BEEF-vdW gives SrAu2CuGe (Imm2) (on the lattice of SrAu2AgGe) a DOS near E_F (about ±0.2 eV) of 0.428 states/eV per atom.

HSE06 predicts that Ba3GeS5 (P-43m, No. 215) has a hole effective mass m_h* harmonically averaged over directions of 0.972 mₑ.

WC gives In2GaPBi2 (P3m1, No. 156) (remark: doubtful: it includes the strain energy of another functional's geometry) an E_form of 0.03 eV per atom.

PET-MAD-S 1.6 (machine-learned potential) predicts that the scandium vanadium nitride ScVN2 (R-3m, No. 166) has a bulk modulus B_0 of 256 GPa.

vdW-DF-cx predicts that the scandium niobium boride ScNb2B6 (P6/mmm, No. 191) has a DOS near E_F (about ±0.2 eV) of 0.217 states/eV per atom.

optB88-vdW gives Pt2Au (I4/mmm) (on the lattice of Pt2Pd) a DOS near E_F (about ±0.2 eV) of 1.243 states/eV per atom and a Fermi velocity averaged over the Fermi surface of 3.698 10⁵ m/s.

r²SCAN gives AuAgAl2 (P4/mmm) an atomic volume of 16.3 Å³ per atom.

r²SCAN predicts that TaV2Ga intermetallic (P4/mmm, No. 123) has a computed VBM–CBM gap of 0.00 eV.

r2SCAN+D3(BJ) gives PtSeSO8 (Cm, No. 8) ((010) in-plane biaxial strain of +1.6%, no out-of-plane cell relaxation) (remark: without LO-TO splitting) a highest optical phonon frequency at Γ of 1341 cm⁻¹.

PET-OMat-S (machine-learned potential) predicts that Ca2ZnNiRu (Cm) has an atomic volume of 20.1 Å³ per atom.

MS0 predicts that SrCaYAgSe4 (P2/m, No. 10) has an E_form of -1.70 eV per atom.

r2SCAN-L gives YCu2Al3 intermetallic (P6/mmm, No. 191) ([0001], [11-20] shear strain component = +3%) a DOS near E_F (about ±0.2 eV) of 0.250 states/eV per atom, a strain energy per atom of 3.774 meV/atom and a shear stress of 2.447 GPa.

r²SCAN gives ScZrRuPt intermetallic (F-43m, No. 216) ((001)-plane biaxial strain: +1%) (remark: without LO-TO splitting) a highest optical phonon frequency at Γ of 259 cm⁻¹.

PBEsol+U predicts that the magnesium lead zinc selenide Mg2PbZnSe4 (I-42m, No. 121) has an atomic volume of 27.4 Å³ per atom.

PET-OMat-S (machine-learned potential) predicts that LaYPt2B2N2 (P4mm, No. 99) has a Hill shear modulus of 80.38 GPa, a modulus of elasticity (Hill average) of 209.1 GPa, an elastic constant C11 of 236.2 GPa, an elastic constant C12 of 160.5 GPa, an elastic constant C13 of 107.8 GPa and an elastic constant C33 of 354.3 GPa.

r²SCAN gives Cu2HgSnS4 (I-42m) (-1.5% biaxial strain in the (001) plane) a frequency of the lowest Γ-point optical mode (negative values denote imaginary frequencies) of 44.33 cm⁻¹.

vdW-DF3-opt2 predicts that Y2AuPd intermetallic (Fm-3m, No. 225) (lattice fixed to that of Y2RhPd) has a DOS near E_F (about ±0.2 eV) of 0.716 states/eV per atom and a Fermi velocity averaged over the Fermi surface of 5.130 10⁵ m/s.

r²SCAN predicts that the strontium hafnium nickel arsenide SrHfNiAs2 (I-4m2, No. 119) (lattice fixed to that of SrTiNiAs2) has a frequency of the lowest Γ-point optical mode (negative values denote imaginary frequencies) of 88.28 cm⁻¹.

PET-OMat-S (machine-learned potential) gives MgTiZnGa intermetallic (Pmmm, No. 47) a Hill shear modulus of 56.94 GPa, a modulus of elasticity (Hill average) of 139.2 GPa, a Poisson's ratio from the Hill-averaged bulk and shear moduli of 0.222, an isotropic aggregate V_P of 5.514 km s⁻¹, a transverse acoustic velocity v_T in polycrystalline form of 3.296 km s⁻¹ and an elastic Debye temperature θ_D of 427.3 K.

r²SCAN gives In2GaTe3 (P-3m1) (+1% biaxial strain in the (0001) plane) a cell parameter a of 4.364 Å, a c lattice constant of 10.52 Å, a mass per unit volume of 6.529 g/cm3, an average nearest-neighbor distance of 3.057 Å, a smallest first-neighbour distance of indium of 3.057 Å and a d_max from In to its first coordination shell of 3.116 Å.

HSE06 predicts that hexagonal ZrO ([0001], [1-100] shear strain component = +1.8%) has a computed VBM–CBM gap of 0.00 eV.

r²SCAN gives hR24-WB3 an atomic volume of 9.2 Å³ per atom.

RPA@r2SCAN predicts that the cesium potassium fluoride CsKF2 (R-3m, No. 166) has an E_form of -2.87 eV per atom.

r2SCAN+SOC gives the titanium tantalum aluminum carbide TiTaAlC (P-3m1, No. 164) a DOS near E_F (about ±0.2 eV) of 0.260 states/eV per atom and a relative total energy (P63mc phase taken as zero) of 31.12 meV/atom.